With r2SCAN, we obtain for Ag-doped Σ9 (114)[1-10] symmetric tilt grain boundary in bcc Mo (substituting for Mo 1.9 Å from the boundary plane, one solute atom per 0.84 nm²) (remark: this method missed its lab check) a solute binding energy relative to a substitutional site in bulk Mo, negative if bound of -0.63 eV. With r2SCAN, we obtain for sulfur segregated at the Mo(110)∥TiN(001) coincidence interface (substituting for Mo 1.5 Å from the interface plane, one solute atom per 0.84 nm², matched at 12:10 surface cells, rotated by 26.2°, TiN strained by -1.9% and -4.1%) (remark: not checked against measurements; an idealized interface, with no sites tried inside the TiN; the solute relaxes over 1 Å off that site) a solute binding energy relative to a substitutional site in bulk Mo, negative if bound of -2.31 eV.